polar Pca2_1 ZrO₂(111) slab between the W faces of two WN(0001) electrodes shorted together, 6 cation planes thick, NiAs-type WN strained to fit the film, abrupt single-domain model, polarization counted from cubic fluorite
functional: spin-polarized r2SCAN+rVV10 on geometries relaxed without spin
remark: the same calculation in HSE06 missed its lab check
conduction-band offset from the electrode Fermi level (P away from the interface): 1.20 eV
n-type SBH (polarization into the interface): 1.78 eV
p-type Schottky barrier with polarisation pointing away from the interface: 3.17 eV
depth of the valence-band maximum below the electrode Fermi level (P toward the interface): 2.60 eV

short-circuited metal-insulator-metal stack (metal: Au(111), insulator: wurtzite GaN(0001)), 8 cation planes thick, fcc Au strained to fit the film, abrupt single-domain model
functional: PBEsol on r2SCAN+rVV10 geometries
remark: the same calculation in HSE06 missed its lab check; in GaN, electron barriers came out too high and hole barriers too low
conduction-band offset from the electrode Fermi level (P away from the interface): 1.46 eV
n-type SBH (polarization into the interface): 0.74 eV
p-type Schottky barrier with polarisation pointing away from the interface: 0.48 eV
depth of the valence-band maximum below the electrode Fermi level (P toward the interface): 1.20 eV

wurtzite-type Al₀.₆₇Sc₀.₃₃N(0001) capacitor with Ti-terminated TiN(111) electrodes at zero bias, 10 cation planes thick, ordered alloy with zigzag chains of the rarer cation, rock-salt TiN strained to fit the film, abrupt single-domain model
functional: PBEsol on r2SCAN+rVV10 geometries
remark: the same calculation in HSE06 missed its lab check; the electrode is strained by up to 5.6%
conduction-band offset from the electrode Fermi level (P away from the interface): 0.53 eV
n-type SBH (polarization into the interface): 1.50 eV
p-type Schottky barrier with polarisation pointing away from the interface: 2.36 eV
depth of the valence-band maximum below the electrode Fermi level (P toward the interface): 1.39 eV

short-circuited metal-insulator-metal stack (metal: Mo(110), insulator: wurtzite AlN(0001)), 8 cation planes thick, bcc Mo strained to fit the film, abrupt single-domain model
functional: HSE06 band edges on the r2SCAN+rVV10 line-up
remark: this method missed its lab check
conduction-band offset from the electrode Fermi level (P away from the interface): 2.38 eV
n-type SBH (polarization into the interface): 3.01 eV
p-type Schottky barrier with polarisation pointing away from the interface: 3.31 eV
depth of the valence-band maximum below the electrode Fermi level (P toward the interface): 2.67 eV